First-principles data

With r²SCAN, we obtain for NaSn2As3O12 (No. 167) a Sn 5s electron count per atom (filled states) of 0.6, an occupied Sn 5s band center relative to the valence band maximum of -7.60 eV, a Sn 5p electron count per atom (filled states) of 0.9, an occupied Sn 5p band center relative to the valence band maximum of -4.96 eV, an As 4s electron count per atom (filled states) of 0.5 and an occupied As 4s band center relative to the valence band maximum of -8.76 eV.

With HSE, we obtain for antiperovskite CuFe3N a computed bandgap of 0.00 eV.